First-principles data

Task: estimate the r²SCAN+rVV10 result for a substrate-free HfO2 film with a thickness of 6 cation layers, cut parallel to the (010) plane of the polar Pca21 crystal (polar axis c, 2×1 cell, bare, doped with 1 La for Hf and 1 interstitial H per 53 Å² cell, dopants in the middle layers) (remark: not checked against measurements).
Answer: mean doping-induced bond-vector change in cation layer 1 from the face with the higher pre-doping vacuum level 0.04 Å, mean doping-induced bond-vector change in cation layer 2 from the face with the higher pre-doping vacuum level 0.10 Å, mean doping-induced bond-vector change in cation layer 3 from the face with the higher pre-doping vacuum level 0.18 Å, mean doping-induced bond-vector change in cation layer 4 from the face with the higher pre-doping vacuum level 0.29 Å, mean doping-induced bond-vector change in cation layer 5 from the face with the higher pre-doping vacuum level 0.34 Å and mean doping-induced bond-vector change in cation layer 6 from the face with the higher pre-doping vacuum level 0.21 Å

Q: What does r²SCAN+rVV10 give for a vacuum-separated HfO2 (-111) slab containing 6 cation layers and constructed from the monoclinic structure (space group P21/c) (with 2 H2O taken up on each face, doped with 1 Si for Hf per 44 Å² cell, dopants in the middle layers) (remark: not checked against measurements)?
A: The mean change on doping in the bond vectors of cation layer 1, counted from the surface, mean of both faces is 0.04 Å, the mean change on doping in the bond vectors of cation layer 2, counted from the surface, mean of both faces is 0.10 Å and the mean change on doping in the bond vectors of cation layer 3, counted from the surface, mean of both faces is 0.22 Å.

Q: What does r²SCAN+rVV10 give for a vacuum-separated ZrO2 (001) slab containing 6 cation layers and constructed from the monoclinic structure (space group P21/c) ((2×1) supercell, clean surfaces, 2 N_O + 1 V_O per 54 Å², dopants in the outermost cation layer) (remark: not checked against measurements)?
A: The average bond-vector distortion on doping, cation layer 1 counted from the dopant side is 0.58 Å, the average bond-vector distortion on doping, cation layer 2 counted from the dopant side is 0.31 Å, the average bond-vector distortion on doping, cation layer 3 counted from the dopant side is 0.14 Å, the average bond-vector distortion on doping, cation layer 4 counted from the dopant side is 0.07 Å, the average bond-vector distortion on doping, cation layer 5 counted from the dopant side is 0.04 Å and the average bond-vector distortion on doping, cation layer 6 counted from the dopant side is 0.04 Å.

Q: What does r²SCAN+rVV10 give for the 6-cation-layer free-standing (10-10) slab of hexagonal wurtzite ZnO (P63mc) (p(2×1), clean surfaces, 1 substitutional Ga at Zn sites with 1 N at O sites per 34 Å² cell, dopants in the middle of the film) (remark: not checked against measurements)?
A: The mean change on doping in the bond vectors of cation layer 1, counted from the surface, mean of both faces is 0.01 Å, the mean change on doping in the bond vectors of cation layer 2, counted from the surface, mean of both faces is 0.03 Å and the mean change on doping in the bond vectors of cation layer 3, counted from the surface, mean of both faces is 0.07 Å.

Q: What does r²SCAN+rVV10 give for an isolated slab of 6 cation layers cleaved from bulk rutile SnO2 (P42/mnm) along the (110) plane ((2×1) slab cell, clean, 1 Zn-for-Sn substitution and 1 V_O per 43 Å² surface unit cell, dopants in the surface cation plane) (remark: not checked against measurements)?
A: The average bond-vector distortion on doping, cation layer 1 counted from the dopant side is 0.38 Å, the average bond-vector distortion on doping, cation layer 2 counted from the dopant side is 0.08 Å, the average bond-vector distortion on doping, cation layer 3 counted from the dopant side is 0.03 Å, the average bond-vector distortion on doping, cation layer 4 counted from the dopant side is 0.02 Å, the average bond-vector distortion on doping, cation layer 5 counted from the dopant side is 0.01 Å and the average bond-vector distortion on doping, cation layer 6 counted from the dopant side is 0.01 Å.

Q: What does r²SCAN+rVV10 give for an isolated slab of 6 cation layers cleaved from bulk rutile TiO2 (P42/mnm) along the (110) plane ((2×1) slab cell, clean, 2 Sm-for-Ti substitution and 1 V_O per 38 Å² surface unit cell, dopants in the surface cation plane) (remark: not checked against measurements; includes a lasting rearrangement of the host)?
A: The average bond-vector distortion on doping, cation layer 1 counted from the dopant side is 1.14 Å, the average bond-vector distortion on doping, cation layer 2 counted from the dopant side is 0.28 Å, the average bond-vector distortion on doping, cation layer 3 counted from the dopant side is 0.10 Å, the average bond-vector distortion on doping, cation layer 4 counted from the dopant side is 0.05 Å, the average bond-vector distortion on doping, cation layer 5 counted from the dopant side is 0.03 Å and the average bond-vector distortion on doping, cation layer 6 counted from the dopant side is 0.01 Å.

Task: estimate the r²SCAN+rVV10 result for a substrate-free HfO2 film with a thickness of 6 cation layers, cut parallel to the (100) plane of the polar Pca21 crystal (polar axis c, 1×2 cell, bare, 1 Ce for Hf per 51 Å² cell, dopants in the middle layers) (remark: not checked against measurements).
Answer: mean change on doping in the bond vectors of cation layer 1, counted from the surface, mean of both faces 0.01 Å, mean change on doping in the bond vectors of cation layer 2, counted from the surface, mean of both faces 0.05 Å and mean change on doping in the bond vectors of cation layer 3, counted from the surface, mean of both faces 0.08 Å